First-principles data

| formula | space group | system | functional | remark | CBM effective mass [mₑ] | observed |
|---|---|---|---|---|---|---|
| ordered Cd2MnS1.5Se1.5 | P3m1 | - | r²SCAN | - | 0.12 | - |
| Mg4Zn3O7 | Imm2 | +2% (010) biaxial strain | GGA-PBE | - | 0.26 | - |
| ordered SrZr0.5Ti0.5O3 | I4/m | shear strain of +3.6% between the [100] and [001] directions | GGA-PBEsol | - | 0.72 | - |
| ordered InSe0.75S0.25 | P3m1 | - | r2SCAN+D4 | - | 0.12 | - |
| Cd3SeTe2 | I-4m2 | uniaxial [100] strain of -2.4% | GGA-PBE | - | 0.05 | - |
| B1 LiCl | - | - | DFT-LDA | - | 0.42 | - |
| CaScBiTe2Se2 | P2/m | on the lattice of CaYScTe2Se2 | optB88-vdW | doubtful | 0.46 | - |
| KBiO2 | R-3m | - | DFT-LDA | - | 0.34 | - |
| TiO2 | P42/nmc | on the lattice of HfO2 | r2SCAN+SOC | - | 0.77 | unstrained TiO2 (anatase, I41/amd): electron mass = 1 m_e (single crystal) |
| PbHfO3 | Amm2 | - | GLLB-SC | - | 0.38 | - |
| ordered In0.6Ga0.2Al0.2P | R3m | - | GGA-PBEsol | - | 0.10 | - |
| ordered Zn0.5Hg0.5S | P-4m2 | cell parameters taken from CdHgS2 | GGA-PBEsol | doubtful: the gap is so narrow that the bands may be inverted | 0.04 | - |
| CdZrO3 | R3c | - | GGA-PBE | - | 0.42 | - |
| ordered MgHf0.5Zr0.5O3 | P4/mmm | - | mBJ | - | 0.41 | - |
| Ag6AsPS6 | R3 | uniaxial [0001] strain of -1.2% | r²SCAN | - | 0.47 | - |
| Ga2AlP2As | P3m1 | - | LAK | - | 0.42 | - |
| TiGeN2O | Cc | shear strain of +2.25% between the [001] and [100] directions | GGA-PBE | doubtful | 2.03 | - |
| HfZr3O8 | P-4m2 | +1.6% biaxial strain in the (001) plane, other dimensions held | PW91 | - | 0.85 | - |
| Li2HfWS6 | R3 | - | optB86b-vdW | doubtful | 1.21 | - |
| h-BN | P63/mmc | - | vdW-DF | - | 0.54 | - |
| GeSi2N4 | Pm | -3.6% biaxial strain in the (100) plane, other dimensions held | GFN1-xTB (tight binding) | - | 1.21 | - |
| SrO2 | I4/mmm | - | r²SCAN | - | 0.59 | - |
| Hg2ZnTe3 | C2 | - | PBE+D3 | - | 0.24 | - |
| SnSi6C7 | R3m | -2.25% uniaxial deformation along [0001], cell otherwise fixed | GFN1-xTB (tight binding) | - | 0.60 | - |